Computed values

Within optB88-vdW//rev-vdW-DF2, RuO(CH2CHCHCH2) adsorbed on the Ru(10-15) surface precovered with 8.9 × 10^14 O atoms/cm² (1.35 nm² surface supercell) (remark: the same calculation in rev-vdW-DF2 missed its lab check on clean surfaces; the layer rearranges into a higher form than its reference, and a lower one may exist; the search may have missed a lower arrangement of the layer) is found to have an E_f (vs. Ru(s), CH4(g), H2O(g), H2(g)) of 3.97 eV. A Zn atom (bonded to 4 O; 3.53 Å from the defect) at an O vacancy (charge 0; the missing O was bonded to 1 Ga and 2 Zn; nearest metals Zn at 1.3 Å, Ga at 1.6 Å, Zn at 1.7 Å, Zn at 3.4 Å and Ga at 3.5 Å) in amorphous Ga-Zn oxide (Ga:Zn = 1:2) was studied in r2SCAN meta-GGA (remark: such values missed their lab check; a learned potential made the glass), where its ⁶⁷Zn quadrupolar coupling constant C_Q equals 17.1 MHz and its asymmetry parameter η of the electric field gradient tensor equals 0.88. SiH3CH3 on Si-terminated NbSi2(10-12) with 9.1 Cl atoms per nm² preadsorbed (1.53 nm² surface supercell) was studied in r2SCAN+rVV10//rev-vdW-DF2 (remark: the same calculation in rev-vdW-DF2 missed its lab check on clean surfaces; the surface itself rearranges; an adsorbed state may be short-lived; the layer has a lower arrangement that the search missed; the search may have missed a lower arrangement of the layer; may include a further rebuilding of the surface; it binds differently on the clean surface), where its change in adsorption energy relative to the clean surface (positive = weaker binding) equals 0.59 eV. Within DD-PBE0 on HSE06 geometries, the Ca–C complex (CaHf–CO) in monoclinic hafnia (charge 0, spin 1, on the O site with 3 Hf at a mean 2.08 Å, about C1 symmetry, nucleus: Hf with 6 O at 2.10 to 2.17 Å and 1 C at 2.34 Å, 2.34 Å from the atom with the most spin) is found to have a site spin magnetisation (Voronoi-cell integration) of 0.083 electrons. substitutional Sb at the Ni site 4.3 Å below the Al-terminated NiAl(100) surface was studied in BEEF-vdW on rescaled rev-vdW-DF2 geometries (remark: the same calculation in rev-vdW-DF2 missed its lab check on pure metals; the clean slab may be magnetic), where its substitution energy of Sb for Ni (Sb referenced to gas-phase SbH3 minus 3/2 H2, Ni to ferromagnetic bulk Ni) equals 2.64 eV. Within DFT (PBEsol), a Pd interstitial (Pd_i) in CuAu-type In0.5Ga0.5As (ordered alloy, at the energy minimum of the migration path) (remark: a rival form or path lies close; not checked against measurements) is found to have a relaxation volume in charge state 0 of 6.5 Å³. a single Pb adatom on uncoated GaN(10-10) was studied in r2SCAN+rVV10, where its shortest distance to an N atom at the most stable adsorption site equals 2.30 angstrom, its height h at the preferred adsorption site, above the top atom of the clean surface equals 2.03 angstrom, its net atomic charge from Bader analysis at the most stable site equals 0.59 e and its adatom spin moment magnitude (Hirshfeld) at the preferred adsorption site equals 0.00 μB. Within RPBE, an isolated Cu adatom at the B-type step (triangular microfacet) on Ti(0001) (remark: the same calculation in r2SCAN+rVV10 missed its lab check on barriers) is found to have an Ea for hopping on the upper terrace of 0.041 eV, an Ed for hopping along the lower side of the step edge of 0.249 eV, an energy barrier for an adatom at the upper step edge to hop down to the lower terrace of 0.702 eV, an EES (hopping), descent saddle relative to terrace saddle of 0.619 eV, an Ea for step descent by exchange (initial state at the upper step edge) of 0.387 eV and a Schwoebel barrier for exchange at the step edge (descent saddle less terrace saddle) of 0.304 eV. Within DFT (PBEsol), Hf0.5Zr0.5O2:Sn (Pca2₁, Sn on 6.25% of cation sites) ((111)-oriented film at +2% epitaxial strain, biaxial, one Hf15Zr15Sn2O64 special quasirandom structure, uniform switching through the t-phase) (remark: the same calculation in r2SCAN+rVV10 missed its lab check; real films switch at far lower fields) is found to have an ideal coercive field from the steepest point of the switching energy profile, forward of 9.9 MV/cm and an intrinsic Ec from the steepest slope of the path (backward) of 10.1 MV/cm. A Br substitutional on O (BrO) in α-molybdenum(VI) oxide (space group Pnma) (at the 4c position, 1 × Mo at ⟨d⟩ = 1.67 Å) was studied in HSE06 hybrid DFT (remark: a lower state may be missing; this method missed its lab check on levels), where its zero-phonon line (ZPL) for hole capture at q = 0 equals 2.43 eV, its relaxation energy for hole capture in charge state 0 equals 0.64 eV, its mean energy of the phonons coupled to hole capture by a centre of charge 0 equals 82 meV, its Huang–Rhys factor (lower bound) for hole capture in the 0 charge state equals 7.8, its classical activation barrier to radiationless hole capture at a centre of charge 0 equals 1.26 eV and its luminescence band maximum for radiative capture of a hole by the defect with charge 0 equals 1.79 eV. atomic H adsorbed on Ni/Si-terminated NiSi(111) precovered with 2.6 PF3 per nm² (1.16 nm² surface supercell) was studied in RPBE//rev-vdW-DF2 (remark: the same calculation in rev-vdW-DF2 missed its lab check on clean surfaces), where its H2(g)-referenced formation energy equals -0.65 eV and its change in adsorption energy relative to the clean surface (positive = weaker binding) equals -0.12 eV. SiF3CH3* on Si-terminated Mo5Si3(110) was studied in optB88-vdW//rev-vdW-DF2 (remark: the same calculation in rev-vdW-DF2 missed its lab check), where its Ead (negative = bound) equals -0.40 eV and its formation energy ΔEf with respect to gaseous CH4, SiH4, HF and H2 equals -4.42 eV. polar o-phase (Pca21) Hf0.5Zr0.5O2(001) with RuAl(110) top and bottom contacts shorted together (8 cation planes thick, ordered alloy, CsCl-type RuAl strained to fit the film, abrupt single-domain model, polarization counted from cubic fluorite, with 1/2 O added and 1/2 H added for each outermost cation at its top interface, polarized toward the top interface) was studied in PBEsol on r2SCAN+rVV10 geometries (remark: not checked against measurements), where its ΔΦBn (top interface, vs. stoichiometric interface) equals 0.19 eV. Within optB88-vdW//rev-vdW-DF2, the reaction Co(CO)3(NO)* → Co(CO)3* + NO* on Al/Co-terminated CoAl(110) precovered with 2.2 CH3CH(CH2)CH3 per nm² (0.91 nm² cell) (remark: the same calculation in rev-vdW-DF2 missed its lab check on clean surfaces' barriers; an adsorbed state may be short-lived; it may split as it lands; the layer rearranges into a higher form than its reference, and a lower one may exist; the barrier may be far too high, as the top wasn't joined to the reactant; no saddle, as the path falls straight to the products) is found to have an activation energy along the proposed path, from the adsorbed reactant of 0.40 eV. An Ag substitutional on Al (AgAl) in corundum (aluminum oxide) (charge +1, spin 1/2, about C1 symmetry, nucleus: O with 3 Al at 1.85 to 1.99 Å and 1 Ag at 2.12 Å, 2.12 Å from the atom with the most spin) was studied in PBEsol on HSE06 geometries, where its isotropic ¹⁷O HFCC equals -42.5 MHz, its anisotropic ¹⁷O hyperfine coupling constant b (A∥ = a + 2b) equals -37.4 MHz and its site spin magnetisation (Voronoi-cell integration) equals 0.225 electrons. Within PBEsol ΔSCF on HSE06 geometries, a Ga atom (bonded to 1 O at 1.89 Å and 3 N at 1.93 to 1.95 Å; bonded to the added O; 0.9 Å into the GaN from the interface at the Ga face (0001) of GaN) at a Ga dangling bond (backed by three N) with added OH (charge 0; 0.2 Å into the amorphous Al2SiO5 from the interface at the Ga face (0001) of GaN) in a stack of Al2SiO5 layer on the (0001) surface of GaN (remark: atoms' shifts narrowly missed their lab check; one small model of the interface) is found to have an EB(Ga 2p) − ⟨EB⟩(Ga 2p inside defect-free GaN) of 0.42 eV, a Ga 2p initial-state shift with respect to the average binding energy in the interior of the GaN without the defect of 0.13 eV and a final-state contribution to the Ga 2p binding-energy shift relative to the mean line inside defect-free GaN of 0.29 eV.